DFT results

Crystal	Symmetry	Theory	Formation energy per atom [eV atom⁻¹]
orthorhombic Y-Co-Al compound Y<sub>2</sub>Co<sub>3</sub>Al<sub>9</sub>	Cmcm, No. 63	r2SCAN meta-GGA	-0.53
AuCu3-type ScIn3	Pm-3m	r2SCAN meta-GGA	-0.40